DFT results

harmonic transition-state theory on optB88-vdW//rev-vdW-DF2 predicts that the reaction Ru(chd)(CO)3* → Ru(cyclo[CH2CHCHCHCHCH])(CO)3* + H* on Ru(0001) (chd: 1,3-cyclohexadiene) (remark: the same calculation in rev-vdW-DF2 missed its lab check on barriers) has a decadic logarithm of the forward rate coefficient in s⁻¹ at 200 °C of 9.7, a decadic logarithm of the forward rate coefficient in s⁻¹ at 300 °C of 10.5, a decadic logarithm of the forward rate coefficient in s⁻¹ at 400 °C of 11.0, a log10 of the site-normalized backward rate constant in s⁻¹ at unit coverages, 300 °C of 5.3 and a log10 of the reactive sticking probability at 300 °C of 0.0.

harmonic transition-state theory on RPBE//rev-vdW-DF2 gives the reaction NHN* → NH* + N* on Rh(211) a decadic logarithm of the forward rate coefficient in s⁻¹ at 200 °C of 8.6, a decadic logarithm of the forward rate coefficient in s⁻¹ at 300 °C of 9.4, a decadic logarithm of the forward rate coefficient in s⁻¹ at 400 °C of 10.0 and a log10 of the site-normalized backward rate constant in s⁻¹ at unit coverages, 300 °C of 0.0.

harmonic transition-state theory on rev-vdW-DF2 predicts that hydrogen abstraction from N2H4* by iPr-amd* yielding NH2NH* and HiPr-amd* on the (111) surface of copper (HiPr-amd: N,N'-diisopropylacetamidine, iPr-amd: N,N'-diisopropylacetamidinate) (remark: this method missed its lab check on barriers) has a log10 k_fwd (s⁻¹ per site, unit coverages) at 200 °C of 6.5, a log10 k_fwd (s⁻¹ per site, unit coverages) at 300 °C of 7.3, a log10 k_fwd (s⁻¹ per site, unit coverages) at 400 °C of 7.9 and a log10 of the site-normalized backward rate constant in s⁻¹ at unit coverages, 300 °C of 7.3.

harmonic transition-state theory on r²SCAN+rVV10//rev-vdW-DF2 gives the reaction RhCl2* + H* → RhCl* + HCl* on Al/Rh-terminated RhAl(110) (remark: the same calculation in rev-vdW-DF2 missed its lab check on barriers; only an estimate, as no saddle converged) a log10 k_fwd (s⁻¹ per site, unit coverages) at 200 °C of -6.2, a log10 k_fwd (s⁻¹ per site, unit coverages) at 300 °C of -2.6, a log10 k_fwd (s⁻¹ per site, unit coverages) at 400 °C of -0.1 and a log10 of the site-normalized backward rate constant in s⁻¹ at unit coverages, 300 °C of 12.5.

harmonic transition-state theory on r²SCAN+rVV10//rev-vdW-DF2 gives the surface reaction ZnCl(ads) + H(ads) → Zn(ads) + HCl(ads) on Ir(111) (remark: the same calculation in rev-vdW-DF2 missed its lab check on barriers; no saddle was found on the path) a log10 k_fwd (s⁻¹ per site, unit coverages) at 200 °C of -3.4, a log10 k_fwd (s⁻¹ per site, unit coverages) at 300 °C of -0.2, a log10 k_fwd (s⁻¹ per site, unit coverages) at 400 °C of 2.0 and a log10 of the site-normalized backward rate constant in s⁻¹ at unit coverages, 300 °C of 12.8.

harmonic transition-state theory on RPBE//rev-vdW-DF2 predicts that the splitting of surface-bound SiO into adsorbed oxygen and silicon atoms on Mo(110) has a decadic logarithm of the forward rate coefficient in s⁻¹ at 200 °C of 11.5, a decadic logarithm of the forward rate coefficient in s⁻¹ at 300 °C of 11.8, a decadic logarithm of the forward rate coefficient in s⁻¹ at 400 °C of 11.9, a log10 of the site-normalized backward rate constant in s⁻¹ at unit coverages, 300 °C of 3.7 and a log10 of the reactive sticking probability at 300 °C of 0.0.

harmonic transition-state theory on optB88-vdW//rev-vdW-DF2 predicts that the reaction Ru(cyclo[CCHCHCHCHCH])* → Ru* + cyclo[CCHCHCHCHCH]* on Al-terminated RuAl(100) (remark: the same calculation in rev-vdW-DF2 missed its lab check on barriers; only an estimate, as no saddle converged) has a decadic logarithm of the forward rate coefficient in s⁻¹ at 200 °C of 6.0, a decadic logarithm of the forward rate coefficient in s⁻¹ at 300 °C of 7.3, a decadic logarithm of the forward rate coefficient in s⁻¹ at 400 °C of 8.2 and a log10 of the site-normalized backward rate constant in s⁻¹ at unit coverages, 300 °C of 11.4.

harmonic transition-state theory on r²SCAN+rVV10//rev-vdW-DF2 gives the reaction MoH2Cp2* → MoH2(cyclo[CCHCHCHCH])(Cp)* + H* on Si-terminated tetragonal MoSi2(112) (remark: the same calculation in rev-vdW-DF2 missed its lab check on barriers; the surface itself rearranges; the barrier may be too low, as DFT didn't follow the whole path; a much lower path may exist) a decadic logarithm of the forward rate coefficient in s⁻¹ at 200 °C of 0.2, a decadic logarithm of the forward rate coefficient in s⁻¹ at 300 °C of 2.4, a decadic logarithm of the forward rate coefficient in s⁻¹ at 400 °C of 3.9, a log10 of the site-normalized backward rate constant in s⁻¹ at unit coverages, 300 °C of -8.8 and a log10 of the reactive sticking probability at 300 °C of -2.8.